Computed values

Si: silicon with 3 B added and 2 Si removed, in charge state −1, structure 8c7cc3 was studied in PBEsol, where its energy relative to the starting structure equals -0.83 eV.
Ca2PN3 (Cmc21) was studied in r2SCAN meta-GGA, where its volumetric mass density equals 3.08 g/cc and its cohesive energy equals 4.88 eV atom⁻¹.
Within r2SCAN+rVV10, the alpha-Ta5Si3(101) surface (I4/mcm) is found to have an electron work function of 4.2 eV.
Within r2SCAN meta-GGA, NaBH3 (C2/c) is found to have a volumetric mass density of 1.29 g/cc, an E_compound − E_competing phases of 11 meV atom⁻¹ and a cohesive energy of 3.21 eV atom⁻¹.
The (0001) surface plane of calcium cobalt aluminum silicide Ca4Co2Al4Si9 (P-3m1) (spin polarisation off) was studied in r2SCAN meta-GGA, where its surface energy equals 1.2 J m⁻².
Within r2SCAN+rVV10, V2AlC MAX phase is found to have a cell volume per atom of 12 Å³/atom.
The (001) surface plane of sodium calcium tantalum oxide Na2Ca2Ta3O10 (I4/mmm) was studied in r2SCAN meta-GGA, where its surface energy equals 0.5 J m⁻².
Within DFT (PBEsol), LiRuGe (P4/nmm) is found to have a volumetric mass density of 6.23 g/cc and a total DOS at the Fermi energy of 1.03 per eV per atom.
Within r2SCAN meta-GGA, the Ba2TeO5(001) surface (Pnma) is found to have a surface energy of 0.5 J m⁻².
Within RPBE, the iridium silicide Ir2Si (Pnma) (compare: mixture) is found to have a V0 (RPBE) of 13.91 Å³/atom and a formation energy computed using the RPBE functional of -0.452 eV atom⁻¹.
Within r2SCAN meta-GGA, the (0001) surface plane of lithium yttrium sulfide LiYS2 (R-3m) is found to have a surface energy of 0.4 J m⁻².
ZrN on 2.3 nm HfO2 and 0.7 nm SiO2, cap plane with 2 Al, oxygen plane with 3 vacant, contact plane with 4 vacant, second plane with 3 O was studied in PBEsol rigid separation, where its interface separation work (W_sep) equals 6.41 J m⁻².